Computed values

Within DFT (r2SCAN), a Zn atom (bonded to 4 O at 1.88 to 2.10 Å) in amorphous In-Zn oxide (In:Zn = 1:1) (defect-free, quenched sample 7) (remark: such values missed their lab check; a learned potential made the glass) is found to have a ⁶⁷Zn NMR quadrupolar coupling parameter C_Q of -21.9 MHz and a quadrupolar asymmetry of 0.27.